With r2SCAN+rVV10 shifted to the HSE06 gap, we obtain for monoclinic C₂H₈BiGeNS₄ (P2₁) an onset of direct absorption at 1 per μm of 3.00 eV, a theoretical onset above band gap of 0.15 eV, an onset of direct absorption at 10 per μm of 3.54 eV, a direct absorption at 589 nm of 0.00 per μm and an efficiency of an ideal solar cell 0.5 μm thick by direct absorption of 4.1 %.

With HSE, we obtain for HfAt2O7 (Cmcm) a theoretical band gap of 4.0 eV.